DFT results

We ran DFT (r2SCAN) on YPaPoO6 (space group Cmcm) and found that its density is 8.80 g/cm³, its energy above competing phases is 28 meV/atom and its cohesive energy is 6.32 eV/atom.
We ran r2SCAN+rVV10 on RbHfS₂ (space group No. 194) and found that its density is 5.98 g/cm³, its energy above competing phases is 52 meV/atom, its cohesive energy is 5.10 eV/atom and its states at Fermi level is 0.34 per eV per atom.
When TlAgCdSe₂ (space group No. 119) is calculated with r2SCAN+rVV10, the density is 7.63 g/cm³, the energy above competing phases is 45 meV/atom and the cohesive energy is 2.88 eV/atom.
When Mg₇HgTa₄O₁₈ (space group No. 143) is calculated with DFT (r2SCAN), the density is 6.91 g/cm³, the energy above competing phases is 28 meV/atom and the cohesive energy is 6.07 eV/atom.
We ran r2SCAN+rVV10 on NaAgIn₄Pb (space group No. 123) and found that its density is 7.55 g/cm³, its energy above competing phases is 64 meV/atom, its cohesive energy is 2.63 eV/atom and its states at Fermi level is 0.36 per eV per atom.
When LiSn (space group No. 141) is calculated with DFT (r2SCAN), the density is 4.94 g/cm³, the cohesive energy is 2.70 eV/atom and the states at Fermi level is 0.277 per eV per atom.
When SmCuGe (space group P63/mmc) is calculated with DFT (r2SCAN), the density is 7.90 g/cm³, the energy above competing phases is -66 meV/atom and the states at Fermi level is 0.30 per eV per atom.
When IrPoI (space group No. 12) is calculated with r2SCAN+rVV10, the density is 10.16 g/cm³, the energy above competing phases is 56 meV/atom and the cohesive energy is 3.91 eV/atom.
When Sc₂BiAs (space group No. 166) is calculated with r2SCAN+rVV10, the density is 6.65 g/cm³, the energy above competing phases is 27 meV/atom, the cohesive energy is 4.72 eV/atom and the states at Fermi level is 0.19 per eV per atom.
When CsAgO₂ (space group No. 63) is calculated with DFT (r2SCAN), the density is 4.68 g/cm³, the energy above competing phases is -38 meV/atom and the cohesive energy is 3.07 eV/atom.
When BiNi₃S₃ (space group No. 5) is calculated with DFT (r2SCAN), the density is 6.52 g/cm³, the energy above competing phases is 76 meV/atom, the cohesive energy is 3.93 eV/atom and the states at Fermi level is 0.42 per eV per atom.
When Ge2TeSe (space group R3m) is calculated with r2SCAN+D4, the density is 5.53 g/cm³.